Computed values

r2SCAN with HSE06 band edges gives ScAs/Ge(111) (remark: this method failed a lab check: a barrier's change between two nitrides or other such compounds on Si or Ge) an n-type Schottky barrier height of 0.0846 eV and a p-type Schottky barrier height of 0.568 eV.
r2SCAN+rVV10 gives the cubic LiCl(100)/tetragonal InGaAs2(001) [zincblende (100)] interface a work per unit area to separate the interface into two free surfaces of 0.259 J m-2, a minimum interfacial distance of 2.98 Å and a potential step due to the interface dipole of -0.536 eV.
PBEsol predicts that a (100)-oriented surface of CoNi [Pmma] has an E_vac − EF of 5.21 eV.
a dielectric-dependent hybrid with spin–orbit coupling gives the interface of CaSnO3 with Sr0.5Pb0.5Sn0.5Ti0.5O3 (substrate: Sr0.5Pb0.5Sn0.5Ti0.5O3(001)) a valence band lineup (CaSnO3 measured from Sr0.5Pb0.5Sn0.5Ti0.5O3) of -1.49 eV, a theoretical band gap of CaSnO3 of 4.83 eV and a theoretical band gap of Sr0.5Pb0.5Sn0.5Ti0.5O3 of 3.82 eV.
r2SCAN+rVV10 with HSE06 band edges gives the cubic NaCl(100)/tetragonal K2MgH4(001) interface a valence band lineup (NaCl measured from K2MgH4) of -2.53 eV and a conduction band lineup (NaCl measured from K2MgH4) of -0.448 eV.
r2SCAN+rVV10 with HSE06 band edges gives the palmierite-type Sr3V2O8(01-12)/orthorhombic AlGaN2(100) [wurtzite (11-20)] interface a valence band lineup (Sr3V2O8 measured from AlGaN2) of -1.79 eV and a conduction band lineup (Sr3V2O8 measured from AlGaN2) of -0.941 eV.
r2SCAN+rVV10 with HSE06 band edges predicts that the orthorhombic CaCl2(110)/monoclinic As2Se3(010) interface, fit 2 has a valence band lineup (CaCl2 measured from As2Se3) of -2.84 eV and a conduction band lineup (CaCl2 measured from As2Se3) of 2.24 eV.
r2SCAN with HSE06 band edges gives Er3Si5 on GaSb(001) (remark: this method failed a lab check: a barrier's change between two contacts on one III–V crystal; this method failed a lab check: a barrier's change between two nitrides or other such compounds on Si or Ge; 4f levels left out) an n-type Schottky barrier height of 0.287 eV and a p-type Schottky barrier height of 0.250 eV.
r²SCAN gives ZrSi2 on ZnS(110) a γ_int of 0.151 J m-2.
r2SCAN+rVV10 predicts that the fcc Pt(100)/zircon-type HfSiO4(110) interface has a minimum interfacial distance of 2.09 Å and a potential step due to the interface dipole of 0.697 eV.
r2SCAN+rVV10 gives Fm-3m RbH(100) on Pnma GeS(100) a work per unit area to separate the interface into two free surfaces of 0.348 J m-2, a minimum interfacial distance of 1.68 Å and a potential step due to the interface dipole of -1.67 eV.
r2SCAN+rVV10 gives the tetragonal TiAlN2(001) [rock salt (100)]/rock-salt LiF(100) interface (remark: this method failed a lab check: work of separation) a work per unit area to separate the interface into two free surfaces of 1.44 J m-2.
r2SCAN+rVV10 gives the body-centered tetragonal In(110)/cubic GaP(110) interface, fit 2 (remark: this method failed a lab check: work of separation) a work per unit area to separate the interface into two free surfaces of 0.985 J m-2.
r2SCAN+rVV10 with HSE06 band edges predicts that cubic TbHg(100) on top of cubic ZnSe(100) (remark: this method failed a lab check: a barrier's change between two metals on one substrate; 4f levels left out) has an n-type Schottky barrier height of 0.899 eV and a p-type Schottky barrier height of 1.44 eV.
r2SCAN+rVV10 gives the β-PbF2(110)/orthorhombic MgB7(010) interface a work per unit area to separate the interface into two free surfaces of 2.10 J m-2, a minimum interfacial distance of 1.88 Å and a potential step due to the interface dipole of -0.605 eV.
r2SCAN+rVV10 gives Fm-3m NbC(100) on Pm-3m Po(100) a work per unit area to separate the interface into two free surfaces of 1.15 J m-2, a minimum interfacial distance of 3.11 Å and a work function of NbC minus that of Po of -0.672 eV.
r2SCAN+rVV10 gives the cubic ZnGa2O4(100)/rock-salt MgO(100) interface a work per unit area to separate the interface into two free surfaces of 1.19 J m-2, a minimum interfacial distance of 1.92 Å and a potential step due to the interface dipole of 1.50 eV.
r²SCAN gives W4Cr [I4/mmm] a volume of 15.1 Å³ per atom.
HSE06 with r2SCAN's spin-orbit shift gives 1L-PtTeSe/1L-WSi2N4 a theoretical band gap of WSi2N4 of 2.73 eV and a theoretical band gap of PtTeSe of 1.13 eV.
r²SCAN gives Y3Si5/Si(111) a γ_int of 0.236 J m-2.
r2SCAN+rVV10 gives WSi2N4 monolayer contacted by graphite a work per unit area to rigidly separate the interface of 0.365 J m-2, a height of the monolayer above the substrate surface of 3.29 Å, a work function Φ of the contact of 4.31 eV and a vacuum level with the sheet relative to that without it of 0.145 eV.
r²SCAN predicts that NiAs/CdSe(0001) has a γ_int of 0.743 J m-2.
r2SCAN+rVV10 gives rocksalt thorium monocarbide [Fm-3m] a volume of 19.1 Å³ per atom.
r2SCAN+rVV10 with HSE06 band edges predicts that the cubic NaCl(110)/perovskite GdScO3(100) interface (remark: 4f levels left out) has a valence band lineup (NaCl measured from GdScO3) of -1.88 eV and a conduction band lineup (NaCl measured from GdScO3) of -1.48 eV.
r2SCAN+rVV10 gives the orthorhombic YGe(001)/rhombohedral B6P(01-12) interface a minimum interfacial distance of 2.09 Å and a potential step due to the interface dipole of -1.26 eV.
HSE06 gives RuC3O3Br2 [C2/m] a theoretical bandgap of 3.47 eV.
HSE06 with spin–orbit coupling gives the interface of Ga0.75In0.25As with AlP (substrate: GaAs0.55P0.45(110)) a conduction band lineup (AlP measured from Ga0.75In0.25As) of -0.138 eV, a valence band lineup (Ga0.75In0.25As measured from AlP) of 1.29 eV, a theoretical band gap of Ga0.75In0.25As of 1.00 eV and a theoretical band gap of AlP of 2.15 eV.
r2SCAN+rVV10 gives P63/mmc TaS2(0001) on Cmcm ZrSi2(001), fit 2 a work per unit area to separate the interface into two free surfaces of 1.11 J m-2, a minimum interfacial distance of 2.30 Å and a work function of TaS2 minus that of ZrSi2 of 1.69 eV.
r²SCAN predicts that Mn2Fe3Be [P6_3/mmc] has a ΔHf of 0.08 eV atom⁻¹.
r2SCAN+rVV10 with HSE06 band edges gives PdSe2 monolayer contacted by Re(0001) (remark: the sheet didn't stay whole; this method failed a lab check: a barrier's change between two contacts, against spectra) an n-type Schottky barrier height of 1.31 eV and a p-type Schottky barrier height of 0.939 eV.
r2SCAN+rVV10 predicts that the tetragonal PdHg(101)/rhombohedral BaTiF6(01-12) interface has a minimum interfacial distance of 2.35 Å and a potential step due to the interface dipole of 0.262 eV.
r2SCAN+rVV10 gives the rock-salt LiF(100)/cubic SiGe(110) interface a work per unit area to separate the interface into two free surfaces of 0.196 J m-2, a minimum interfacial distance of 3.08 Å and a potential step due to the interface dipole of -0.257 eV.